First-principles data

With PBE+D3(BJ), we obtain for trigonal Nb₃S₇SeW (space group P3m1, No. 156) ((0001) in-plane biaxial strain of -0.5%) an energy relative to the unstrained structure of 0.898 meV/atom and a ⟨σ_∥⟩ (tension positive) of -1.252 GPa.
With rigid-ion Morse (force field), we obtain for orthorhombic ordered Zr₀.₅Ti₀.₅O₂ (space group Cmmm, No. 65) ((100) in-plane biaxial strain of +0.8%) an energy relative to the unstrained structure of 2.169 meV/atom and a ⟨σ_∥⟩ (tension positive) of 3.694 GPa.
With EAM (force field), we obtain for orthorhombic Co₂Fe₃Ni (space group Cmmm, No. 65) (under uniaxial strain of -0.5% in the [010] direction) (remark: doubtful: it relaxed to a cell whose proportions differ from the given one's by over 8%) an energy relative to the unstrained structure of 0.126 meV/atom and a σ_uniaxial (tensile > 0) of -0.707 GPa.
With MEAM (force field), we obtain for 2H-SiC (space group P63mc) (+0.75% shear strain between [1-100] and [0001]) an energy relative to the unstrained structure of 0.189 meV/atom and a shear stress of 0.762 GPa.